SG4 gives Cs2InBr3Cl2 [Cm] a m_e* of 0.59 m₀.